Calculated properties

When Pd₄Pt₅Rh₂ (space group C2/m) is calculated with r2SCAN, the elastic constant (C11) is 334 GPa, the elastic constant (C12) is 190 GPa, the elastic constant (C13) is 150 GPa, the elastic constant (C22) is 284 GPa, the elastic constant (C23) is 195 GPa and the elastic constant (C33) is 323 GPa.
We ran r2SCAN on As₂CeLi₂ (space group P3̄m1) and found that its distance to the next valence band is 0.00 eV.